Computed values

Task: estimate the WC result for lithium nickel silicide (LiNi2Si) (Fm-3m) (on the lattice of LiCu2Si).
Answer: calculated band gap Eg 0.0 eV